{"compound": "strontium copper silicide (SrCu₂Si)", "space_group": "P6₃/mmc", "method": "PET-MAD-S 1.6 (machine-learned potential)", "lowest zone-center optical phonon frequency (negative if imaginary) [cm^-1]": 48.47}